Simulation summary

NaTl-type LiZn, (111) surface, 3.5 Å film by DFT-r2SCAN (remark: doubtful: it includes the strain energy of another functional's geometry) => surface energy 0.57 J/m2
orthorhombic NiGe (Pnma), (010) surface, 6.9 Å film by RPBE => surface energy 1.34 J/m2
FeB-type HfSi, (010) surface, 3.8 Å film by PET-MAD-S 1.6 (machine-learned potential) => surface energy 2.00 J/m2
hexagonal Mo3N4W (P-6m2, no. 187), (11-20) surface, 5.7 Å film by DFT-PBE (remark: doubtful: it includes the strain energy of another functional's geometry) => surface energy 2.40 J/m2
tetragonal CoHfNiSi2 (I-4m2, no. 119), (100) surface, 3.7 Å film by DFT-PBE => surface energy 2.08 J/m2
monoclinic Mg3O4Zn (C2/m, no. 12), (010) surface, 7.6 Å film by MACE-MPA-0+D3(BJ) (machine-learned potential) => surface energy 2.38 J/m2
trigonal MoN2V (P-3m1, no. 164), (10-10) surface, 9.6 Å film by DFT-PBEsol => surface energy 2.37 J/m2
sphalerite TeZn, (110) surface, 4.4 Å film by RPBE+D3(BJ) (remark: doubtful: it includes the strain energy of another functional's geometry) => surface energy 0.61 J/m2; vs measured: surface energy 0.56 J/m² ((110) face, fracture energy, fracture experiments)
Hf2CoNi3Si4 (Cm), (010) surface, 3.7 Å film by DFT-PBEsol (remark: doubtful: the cells may differ in a second way, such as a distortion that only some of them made, so their differences needn't come from the stated change) => surface energy 2.33 J/m2
orthorhombic Ga2InP3 (Imm2, no. 44), (010) surface, 17.7 Å film by DFT-PBEsol => surface energy 0.83 J/m2
monoclinic CdTe2Zn (Cm, no. 8), (010) surface, 11.1 Å film by DFT-PBEsol => surface energy 0.29 J/m2
wilkmanite (Ni3Se4), (001) surface, 5.3 Å film by PW91 => surface energy 0.73 J/m2
tetragonal InLiO (P4/mmm, no. 123), (110) surface, 6.4 Å film by DFT-PBE => surface energy 0.41 J/m2
hexagonal Al5Mo (P6322, no. 182), (10-10) surface, 4.3 Å film by DFT-PBEsol (remark: doubtful: it includes the strain energy of another functional's geometry) => surface energy 2.03 J/m2
orthorhombic NbV (Cmmm, no. 65), (010) surface, 13.9 Å film by DFT-PBE => surface energy 2.07 J/m2
tetragonal AlB2N3 (I-4m2, no. 119), (100) surface, 6.8 Å film by PW91 (remark: doubtful: it includes the strain energy of another functional's geometry) => surface energy 2.03 J/m2
SrCaH4 (Pmc21), (010) surface, 6.9 Å film by DFT (LDA) (remark: doubtful: it includes the strain energy of another functional's geometry) => surface energy 0.78 J/m2
tetragonal GeO4Sn (I41md, no. 109), (110) surface, 9.2 Å film by DFT (LDA) (remark: doubtful: it includes the strain energy of another functional's geometry) => surface energy 1.36 J/m2
monoclinic Al4N5Y (C2/m, no. 12), (100) surface, 17.4 Å film by DFT-r2SCAN => surface energy 2.79 J/m2
RbAuS (Cmcm), (100) surface, 6.6 Å film by SevenNet-l3i5 (machine-learned potential) => surface energy 0.11 J/m2
monoclinic MoW3 (P21/m, no. 11), (010) surface, 8.9 Å film by PET-OMAD-S (machine-learned potential) => surface energy 3.36 J/m2
BN (F-43m), (110) surface, 7.7 Å film by DFT-r2SCAN => surface energy 2.95 J/m2
rhombohedral BaIPSr (R3m, no. 160), (11-20) surface, 9.2 Å film by DFT (LDA) (remark: doubtful: it includes the strain energy of another functional's geometry) => surface energy 0.66 J/m2
chalcopyrite AlCuS2, (110) surface, 7.4 Å film by DFT-PBEsol => surface energy 0.61 J/m2